First-principles data

Within r2SCAN, AgRuSc4 (P4/mmm) is found to have a lattice parameter along the a axis of 3.246 Å and a cell length c of 11.87 Å. A Mn_Ge center in dinickel germanide (P6_3/mmc) (16.7% Mn) was studied in PBEsol, where its lattice parameter along the a axis equals 3.983 Å, its cell length c equals 4.976 Å, its average distance from the dopant site to its 11 nearest neighbors equals 2.514 Å and its volumetric strain based on volume per atom equals -0.191 %.